amorphous Ga-Zn mixed oxide with a molar Ga-to-Zn ratio of 5:1, O atom (bonded to 1 Ga and 2 Zn; 3.19 Å from the defect) at interstitial H (charge +1; as a hydroxyl; nearest metals Ga at 2.3 Å, Ga at 2.4 Å, Ga at 2.7 Å, Ga at 2.9 Å and Ga at 3.0 Å) / LAK on r2SCAN geometries (remark: such values missed their lab check; a learned potential made the glass) / C_Q (e²qQ/h) of ¹⁷O: 4.59 MHz
amorphous InGaZnO4, O atom (bonded to 2 In and 2 Zn; 2.49 Å from the defect) at an O vacancy holding one H (charge -1; as H on metal; the missing O was bonded to 1 In and 2 Ga; nearest metals Ga at 1.7 Å, Ga at 1.8 Å, In at 2.4 Å, Zn at 2.8 Å and Zn at 3.2 Å) / HSE06 on r2SCAN geometries (remark: such values missed their lab check; a learned potential made the glass; metals trap two of the electrons, and in HSE06 such forms are almost never as stable as charge +1) / C_Q (e²qQ/h) of ¹⁷O: 1.97 MHz
amorphous Ga-Zn mixed oxide with a molar Ga-to-Zn ratio of 1:2, O atom (neighbours Ga at 1.89 Å (which has 3 O), Ga at 1.89 Å (5 O), Zn at 1.96 Å (4 O); 3.18 Å from the defect) at an O vacancy (charge 0; the missing O was bonded to 2 Ga and 1 Zn; nearest metals Zn at 1.5 Å, Ga at 1.9 Å, Ga at 2.4 Å, Ga at 2.9 Å and Zn at 3.2 Å) / HSE06 on r2SCAN geometries (remark: such values missed their lab check; a learned potential made the glass; includes a lasting rearrangement of the glass) / C_Q (e²qQ/h) of ¹⁷O: 3.73 MHz / asymmetry ηQ of the quadrupole coupling tensor: 0.60
amorphous 1:4:1 indium-gallium-zinc oxide, O atom (bonded to 1 Ga and 2 Zn; to 2 Ga and 2 Zn without the defect; 2.79 Å from the defect) at interstitial H (charge -1; as a hydroxyl; nearest metals Ga at 2.3 Å, Ga at 2.5 Å, Ga at 2.5 Å, Ga at 2.9 Å and In at 3.3 Å) / LAK on r2SCAN geometries (remark: such values missed their lab check; a learned potential made the glass; metals trap two of the electrons, and in HSE06 such forms are almost never as stable as charge +1; includes a lasting rearrangement of the glass) / C_Q (e²qQ/h) of ¹⁷O: 4.59 MHz